Si(100)-(2×1), with one H on each dimer atom, etch step (*O)(*Si)(*SiH)SiF + HF(g) + H2O(g) → (*O)(*Si)SiF2 + *SiH2 + H2O(g) (HF breaking the Si-Si dimer bond, with H2O as the proton's relay; O inserted in one of its back bonds), 1.18 nm² cell by ωB97M-V//r²SCAN+rVV10 (remark: not checked against measurements) → combined adsorption energy of the two reactant molecules before reaction (negative = exothermic) -0.87 eV, energy of reaction between the separated reactants and the separated products -1.99 eV, reaction energy to the adsorbed products, referenced to the separated reactants, excluding desorption -2.23 eV, reaction energy of the product desorption step 0.24 eV